DFT results

compound	symmetry	theory	result
Ba2UNiO6 (barium uranium nickel oxide)	Fm-3m, cubic	PET-OMat-S (machine-learned potential)	speed of sound (longitudinal, polycrystalline) 4.955 km/s; shear sound speed (polycrystalline) 2.670 km/s; Debye temperature derived from elastic moduli 359.7 K
Cr-Ir-Co compound CrIrCo2	Cmcm, orthorhombic	PBEsol	lattice parameter a 5.101 Å; lattice constant b 8.775 Å; lattice parameter c 4.016 Å; calculated density 13.38 g cm⁻³; mean nearest-neighbor separation 2.461 Å; shortest interatomic distance 2.442 Å